Task: estimate the DFT (r2SCAN) result for ordered Ba0.5Ca0.5Au2 (No. 191).
Answer: interband contribution to ε_2 at 0.5 eV 45, interband contribution to ε_2 at 0.75 eV 19, interband contribution to ε_2 at 1 eV 7.0, interband contribution to ε_2 at 1.25 eV 5.9, interband contribution to ε_2 at 1.5 eV 10 and interband contribution to ε_2 at 2 eV 13

Task: estimate the DFT (r2SCAN) result for La2YRhPd2Sn3 (Amm2).
Answer: interband contribution to ε_2 at 3 eV 15 and interband contribution to ε_2 at 5 eV 8.6

Q: What does DFT (r2SCAN) give for Ca2MgPtAl3Ge2 (Amm2)?
A: The interband contribution to ε_2 at 3 eV is 18 and the interband contribution to ε_2 at 5 eV is 8.0.

Q: What does DFT (r2SCAN) give for CuIn8 (I4/mmm)?
A: The interband contribution to ε_2 at 0.5 eV is 220, the interband contribution to ε_2 at 0.75 eV is 95, the interband contribution to ε_2 at 1 eV is 59, the interband contribution to ε_2 at 1.25 eV is 45, the interband contribution to ε_2 at 1.5 eV is 32 and the interband contribution to ε_2 at 2 eV is 13.

Task: estimate the DFT (r2SCAN) result for Mn2Pd6B (No. 225).
Answer: interband contribution to ε_2 at 0.5 eV 31, interband contribution to ε_2 at 0.75 eV 20, interband contribution to ε_2 at 1 eV 23, interband contribution to ε_2 at 1.25 eV 23, interband contribution to ε_2 at 1.5 eV 31 and interband contribution to ε_2 at 2 eV 27

Task: estimate the DFT (r2SCAN) result for Sr2PdAuAs2 (No. 187).
Answer: interband contribution to ε_2 at 3 eV 7.8 and interband contribution to ε_2 at 5 eV 5.9

Task: estimate the DFT (r2SCAN) result for IrPdSn2 (Pmc21).
Answer: interband contribution to ε_2 at 0.5 eV 34, interband contribution to ε_2 at 0.75 eV 45, interband contribution to ε_2 at 1 eV 53, interband contribution to ε_2 at 1.25 eV 32, interband contribution to ε_2 at 1.5 eV 23 and interband contribution to ε_2 at 2 eV 18

Q: What does DFT (r2SCAN) give for LaPtIn3 (I4mm)?
A: The interband contribution to ε_2 at 0.5 eV is 40, the interband contribution to ε_2 at 0.75 eV is 32, the interband contribution to ε_2 at 1 eV is 29, the interband contribution to ε_2 at 1.25 eV is 27, the interband contribution to ε_2 at 1.5 eV is 26 and the interband contribution to ε_2 at 2 eV is 17.

Task: estimate the DFT (r2SCAN) result for Sc3PdAu2In3 (No. 189).
Answer: interband contribution to ε_2 at 3 eV 15 and interband contribution to ε_2 at 5 eV 7.9

Task: estimate the DFT (r2SCAN) result for YRuAl4 (No. 51).
Answer: interband contribution to ε_2 at 3 eV 15 and interband contribution to ε_2 at 5 eV 9.7

Q: What does DFT (r2SCAN) give for Ti5ZnIn4 (No. 123)?
A: The interband contribution to ε_2 at 0.5 eV is 42, the interband contribution to ε_2 at 0.75 eV is 31, the interband contribution to ε_2 at 1 eV is 29, the interband contribution to ε_2 at 1.25 eV is 25, the interband contribution to ε_2 at 1.5 eV is 21 and the interband contribution to ε_2 at 2 eV is 18.

Q: What does DFT (r2SCAN) give for Ti2FeNi (P4/mmm)?
A: The interband contribution to ε_2 at 0.5 eV is 23, the interband contribution to ε_2 at 0.75 eV is 21, the interband contribution to ε_2 at 1 eV is 24, the interband contribution to ε_2 at 1.25 eV is 21, the interband contribution to ε_2 at 1.5 eV is 19 and the interband contribution to ε_2 at 2 eV is 20.